DFT results

Fe2CoZn (P4/mmm) by r²SCAN => real part of the dielectric constant at a wavelength of 633 nm -11, optical dielectric constant (imaginary part, 633 nm) 22
TmK3F6 (#14) by r²SCAN => electron DOS effective mass 0.57 m0, N_c at 300 K 1.1e+19 cm⁻³, energy of the next conduction band above the lowest one 1.75 eV, hole effective mass m_h* 25 m0, density-of-states mass m_d* for holes 23 m0, 300 K effective density of valence-band states N_V 2.7e+21 cm⁻³
MnNa2Te2 (#72) by r2SCAN+rVV10 => conduction-band effective mass along a 0.99 m0, effective electron mass in the b direction 1.1 m0, effective electron mass in the c direction 1.2 m0
InMgNaCl6 (#163) by r2SCAN+rVV10 => ΔE_f -1.88 eV atom⁻¹
Cu3GaV4O14 (P1) by HSE06 => largest absolute integrated magnetization in any Cu atomic sphere 0.74 μ_B, largest absolute integrated magnetization in any V atomic sphere 0.41 μ_B, largest absolute integrated magnetization in any O atomic sphere 0.12 μ_B
RbAtBr4 (#15) by r2SCAN+rVV10 shifted to the HSE06 gap => RI at 589 nm (12° from the c axis) 2.19, index of refraction for b-polarized light (589 nm) 2.35, refractive index at 589 nm in a direction 20° from the a axis 2.67
zinc tin antimonide (#122) by r2SCAN+rVV10 => number of 3d electrons per zinc atom in filled states 10, centroid of the occupied Zn 3d PDOS (E_VBM = 0) -7.39 eV, number of 5s electrons per tin atom in filled states 1.4, centroid of the occupied Sn 5s PDOS (E_VBM = 0) -8.13 eV, number of 5p electrons per tin atom in filled states 2.4, number of 5s electrons per antimony atom in filled states 1.7
C12H30N2O14 (P-1) by r2SCAN+rVV10 => incompressibility 12 GPa
NaPdH2 (P4/mmm) by r²SCAN => principal component of the electric field gradient at the sodium site -0.11 ×10²¹ V/m², EFG asymmetry parameter η at the Na site 0.00, absolute value of the nuclear quadrupole coupling constant of sodium 0.270 MHz, highest pure quadrupole resonance frequency of sodium 0.135 MHz, principal component of the electric field gradient at the palladium site 9.28 ×10²¹ V/m², EFG asymmetry parameter η at the Pd site 0.00
Au2Ag5Pd5 (#12) by r²SCAN => ΔE_f -0.10 eV atom⁻¹
Fr2LiInSb2 (Ibam) by r2SCAN+rVV10 => mean Bader atomic volume of francium 45.7 Å³, mean Bader atomic volume of lithium 4.5 Å³, mean Bader atomic volume of indium 24.9 Å³, mean Bader atomic volume of antimony 51.4 Å³
green phase Er-211 by r²SCAN => non-4f contribution to the total magnetic moment 0.00 μB per formula unit